Compound & Symmetry & Case & Theory & Result \\
\hline
Hf2CoIrNi2Si6 & R3m & 1 + 1 superlattice & r²SCAN & crystallographic density D$_x$ 8.239 g/cm3; average nearest-neighbor distance 2.368 Å; lattice constant a 3.920 Å; lattice parameter c 40.62 Å; average distance between Co and its 8 nearest neighbours 2.391 Å; average distance between Ir and its 8 nearest neighbours 2.496 Å \\
rhombohedral NbIn & R$\bar{3}$m & - & r²SCAN & crystallographic density D$_x$ 8.271 g/cm3; average nearest-neighbor distance 2.941 Å; lattice constant a 5.527 Å; lattice parameter c 14.19 Å; average distance between In and its 6 nearest neighbours 3.118 Å \\